First-principles data

According to rev-vdW-DF2, CHCO on O-precovered Ru(0001) (11.8 O/nm²) (1.02 nm² cell) (remark: this method missed its lab check on clean surfaces; an adsorbed state may be short-lived) has a formation energy (against CH4(g), H2O(g) and H2(g)) of 3.46 eV and a change in adsorption energy from the clean surface (positive if weaker) of 1.42 eV.